Simulation summary

SrAgAlGa5 [P4mm]
functional: HSE12s
atomic volume: 21 Å³ per atom

CaSnAs2O8 [C2/m], neutral Ca vacancy, 48-atom cell, from the pure elements
functional: MACE-MPA-0+D3(BJ) (machine-learned potential)
defect formation enthalpy ΔH_f: 9.9 eV